Computed values

wurtzite GaN containing 41.7 at.% lanthanum relative to total cations, no applied stress, one SQS realization with cell contents Ga28La20N48, uniformly poled (one domain) / r2SCAN+rVV10 (remark: not checked against measurements) / stiffness tensor element c11 131 GPa / stiffness tensor element c12 90 GPa / stiffness tensor element c13 92 GPa / stiffness tensor element c33 179 GPa / stiffness tensor element c44 27 GPa
wurtzite GaN with Li on 4.17% of the cation sites and P on 4.17% of the cation sites, stress-free, one quasi-random Ga44Li2P2N48 cell, single domain / PBEsol (remark: not checked against measurements) / stiffness tensor element c11 326 GPa / stiffness tensor element c12 121 GPa / stiffness tensor element c13 89 GPa / stiffness tensor element c33 361 GPa / stiffness tensor element c44 88 GPa
wurtzite GaN containing 16.7 at.% yttrium relative to total cations, (0001) layer biaxially strained by -3%, one quasi-random Ga40Y8N48 structure, one polar domain / PBEsol (remark: not checked against measurements) / stiffness tensor element c11 300 GPa / stiffness tensor element c12 154 GPa / stiffness tensor element c13 121 GPa / stiffness tensor element c33 324 GPa / stiffness tensor element c44 59 GPa
wurtzite AlN with Ca on 8.33% of the cation sites and Ge on 8.33% of the cation sites, stress-free, one quasi-random Al40Ca4Ge4N48 cell, single domain / r2SCAN (remark: not checked against measurements) / stiffness tensor element c11 349 GPa / stiffness tensor element c12 128 GPa / stiffness tensor element c13 106 GPa / stiffness tensor element c33 331 GPa / stiffness tensor element c44 103 GPa
polar orthorhombic (Pca21) ZrO2 with N on 3.12% of the anion sites and H on 3.12% of the anion sites, cell and ions relaxed to zero stress, Zr32O60N2H2 cell, single-domain state, 1 along the long axis, 3 along P measured from the fluorite phase / HSE06 (remark: not checked against measurements) / stiffness tensor element c11 358 GPa / stiffness tensor element c22 398 GPa / stiffness tensor element c33 403 GPa / stiffness tensor element c23 134 GPa / stiffness tensor element c13 105 GPa / stiffness tensor element c12 136 GPa
wurtzite-structure GaN containing 16.7 at.% magnesium and 16.7 at.% titanium relative to total cations, (0001) layer biaxially strained by -2%, one quasi-random Ga32Mg8Ti8N48 structure, one polar domain / PBEsol (remark: not checked against measurements) / stiffness tensor element c11 308 GPa / stiffness tensor element c12 147 GPa / stiffness tensor element c13 114 GPa / stiffness tensor element c33 318 GPa / stiffness tensor element c44 68 GPa
polar orthorhombic (Pca21) HfO2 with Y on 6.25% of the cation sites and compensating vacancies on 1.56% of the O sites, (111) film at 0% biaxial strain, one quasi-random Hf30Y2O63 cell, single domain, axis 1 the long one and 3 along the polarization as counted from fluorite / r2SCAN+rVV10 (remark: not checked against measurements) / stiffness tensor element c11 388 GPa / stiffness tensor element c22 398 GPa / stiffness tensor element c33 394 GPa / stiffness tensor element c23 131 GPa / stiffness tensor element c13 118 GPa / stiffness tensor element c12 153 GPa
polar orthorhombic (Pca21) ZrO2 with Gd on 12.5% of the cation sites and compensating vacancies on 3.12% of the O sites, (111) film at +2% biaxial strain, one quasi-random Zr28Gd4O62 cell, single domain, axis 1 the long one and 3 along the polarization as counted from fluorite / r2SCAN (remark: not checked against measurements; the polar phase is strongly distorted; a more distorted form of the stress-free polar phase is lower) / stiffness tensor element c11 234 GPa / stiffness tensor element c22 322 GPa / stiffness tensor element c33 342 GPa / stiffness tensor element c23 104 GPa / stiffness tensor element c13 63 GPa / stiffness tensor element c12 78 GPa
wurtzite AlN with Gd on 41.7% of the cation sites, stress-free, one quasi-random Al28Gd20N48 cell, single domain / r2SCAN (remark: not checked against measurements) / stiffness tensor element c11 211 GPa / stiffness tensor element c12 110 GPa / stiffness tensor element c13 115 GPa / stiffness tensor element c33 209 GPa / stiffness tensor element c44 60 GPa
polar Pca2₁ phase of HfO2 with 6.25 cat.% Ta and N on 3.12% of anion sites, zero stress, single Hf30Ta2O62N2 SQS, single domain, axis 1 ∥ long axis, axis 3 ∥ P (fluorite reference) / PBEsol (remark: not checked against measurements) / stiffness tensor element c11 390 GPa / stiffness tensor element c22 402 GPa / stiffness tensor element c33 398 GPa / stiffness tensor element c23 134 GPa / stiffness tensor element c13 118 GPa / stiffness tensor element c12 150 GPa
wurtzite Al0.75Sc0.25N containing 16.7 at.% yttrium relative to total cations, (0001) layer biaxially strained by +2%, one quasi-random Al28Sc12Y8N48 structure, one polar domain / r2SCAN+rVV10 (remark: not checked against measurements) / stiffness tensor element c11 251 GPa / stiffness tensor element c12 134 GPa / stiffness tensor element c13 124 GPa / stiffness tensor element c33 168 GPa / stiffness tensor element c44 104 GPa
polar o-ZrO2 with 12.5% of the cations replaced by Ce, ε_biax = 0%, (001) film, one Zr28Ce4O64 SQS, monodomain, axes: 1 long, 3 along P (P = 0 in fluorite) / LDA (remark: not checked against measurements) / stiffness tensor element c11 374 GPa / stiffness tensor element c22 387 GPa / stiffness tensor element c33 377 GPa / stiffness tensor element c23 143 GPa / stiffness tensor element c13 138 GPa / stiffness tensor element c12 161 GPa
wurtzite AlN with Dy on 8.33% of the cation sites, stress-free, one quasi-random Al44Dy4N48 cell, single domain / PBEsol (remark: not checked against measurements) / stiffness tensor element c11 334 GPa / stiffness tensor element c12 136 GPa / stiffness tensor element c13 115 GPa / stiffness tensor element c33 304 GPa / stiffness tensor element c44 99 GPa
wurtzite ZnO containing 8.33 at.% calcium relative to total cations, (0001) layer biaxially strained by -1%, one quasi-random Zn44Ca4O48 structure, one polar domain / r2SCAN (remark: not checked against measurements) / stiffness tensor element c11 198 GPa / stiffness tensor element c12 127 GPa / stiffness tensor element c13 114 GPa / stiffness tensor element c33 206 GPa / stiffness tensor element c44 34 GPa
wurtzite AlN containing 16.7 at.% boron relative to total cations, (0001) layer biaxially strained by +1%, one quasi-random Al40B8N48 structure, one polar domain / LDA (remark: not checked against measurements) / stiffness tensor element c11 408 GPa / stiffness tensor element c12 137 GPa / stiffness tensor element c13 122 GPa / stiffness tensor element c33 372 GPa / stiffness tensor element c44 131 GPa
polar orthorhombic (Pca2_1) ZrO2, Ca on 3.12% of cation sites, compensating O vacancies on 1.56% of O sites, uncompensated O vacancies on 1.56% of O sites, zero stress, single Zr31CaO62 SQS, single domain, axis 1 ∥ long axis, axis 3 ∥ P (fluorite reference) / r2SCAN (remark: not checked against measurements) / stiffness tensor element c11 339 GPa / stiffness tensor element c22 366 GPa / stiffness tensor element c33 364 GPa / stiffness tensor element c23 123 GPa / stiffness tensor element c13 106 GPa / stiffness tensor element c12 135 GPa